Q: What does r²SCAN+rVV10 give for a surface W atom (bonded to 10 W, and to N of the adsorbate; 0.1 Å above the adsorbate-free surface's top heavy atom; one of 2 alike) beside the adsorbed product of the step SiMe3(NMe2) → SiMe3* + NMe2* on pristine W(110) (surface coverage 0.88 nm⁻²) (remark: the product may have lower forms)?
A: The shortest bond length W-W is 2.69 Å, the longest bond length W-W is 3.22 Å and the bond length W-N (to the adsorbate) is 2.21 Å.